| Compound | Symmetry | System | Theory | Remark | Result |
|---|---|---|---|---|---|
| HZO | #7 | Ti-Sc pair (Ti_Hf–Sc_Hf), polar orthorhombic phase, Hf and Zr in alternate (001) planes, charge -1, atom: Sc with 7 O at 2.05 to 2.34 Å, part of the defect | HSE06 ΔSCF on r²SCAN geometries | such values missed their lab check, which had only other elements | Sc 2p XPS chemical shift vs. Sc on the Hf site (q = -1) 0.09 eV |
| β-ZrF4(100) with one added ZrF4 unit | - | reaction Zr* + F* + HI(g) → ZrI* + HF(g) at the added Zr atom (originally bonded to 6 F), 1.54 nm² supercell | r²SCAN+rVV10 | not checked against measurements | reaction energy ΔE for taking up the ligand 0.39 eV |
| m-hafnium oxide | - | H-Nb pair (H_i–Nb_Hf), charge +1, spin 1/2, about C1 symmetry, nucleus: Nb with 7 O at 2.05 to 2.20 Å and 1 H at 2.33 Å, part of the defect and with the most spin | HSE06 | - | site spin magnetisation (Voronoi-cell integration) 0.766 electrons; spin-up minus spin-down s occupation in the atom's PAW sphere 0.005 electrons; PAW-sphere p spin population of the atom 0.008 electrons; d contribution to the site's PAW-sphere spin magnetisation 0.752 electrons |
| initially bare rutile GeO2(110), after replacing 0.9 O per nm² by S | - | 1.07 nm² supercell | r²SCAN+rVV10 | from a provisional projection; sensitive to the slab's thickness | mean ICOHP of the intact Ge–O back bonds before modification, for surface Ge bonded to 1 S of the added atoms -5.20 eV; mean ICOHP of the intact Ge–O back bonds after modification, for surface Ge bonded to 1 added S -5.10 eV |